Calculated properties

r2SCAN+rVV10 predicts that SnCs4O4 in P21/c has a hole effective mass along [010] of 8.4 m_0, a hole effective mass at 11° from the normal to the bc plane of 32 m_0 and a hole eff. mass (11° from c) of 46 m_0.

r2SCAN predicts that RhCoTi2Li2Si2 in P-4m2 has a hole effective mass mh* in the (001) plane of 1.4 m_0 and a hole effective mass along [001] of 5.5 m_0.